Si, $\mathrm{Ge_{Si}}$-$\mathrm{C_{i}}$ pair, N↑ − N↓ equivalent to 1 μB at q = +1 and 0 μB at q = 0 by HISS (remark: such values missed their lab check) => vertical transition energy for radiative electron capture, initial charge state +1 0.77 eV, vertical excitation energy from the defect level to the CBM, initial charge state 0 1.05 eV, vertical photoluminescence energy for hole capture at charge 0 0.38 eV, vertical optical transition energy for hole ionization at q = +1 0.65 eV